crystal & case & functional & remark & Δn_s in the atomic sphere relative to the same atom without the defect \\
\hline
amorphous In-Ga-Zn oxide (In:Ga:Zn = 1:2:1) & Ga atom (with a share of the trapped electrons; neighbours O at 1.84, 1.90 and 1.92 Å; nearest metal In at 2.67 Å; 1.55 Å from the defect) at an O vacancy holding one H (charge -1; as H on metal; the missing O was bonded to 2 In and 1 Ga; nearest metals Ga at 1.6 Å, In at 1.9 Å, In at 2.3 Å, In at 3.2 Å and Zn at 3.3 Å) & r2SCAN meta-GGA & a learned potential made the glass; metals trap two of the electrons, and in HSE06 such forms are almost never as stable as charge +1 & 0.08 \\